crystal	symmetry	system	functional	D(E) averaged from about 0.2 eV below to about 0.2 eV above EF [states/eV per atom]
orthorhombic LaAu	Pnma	-	r2SCAN+D3(BJ)-ATM	0.783
ZrNiSi	P4/nmm	(001) surface, 6.3 Å film	DFT (PBEsol)	0.530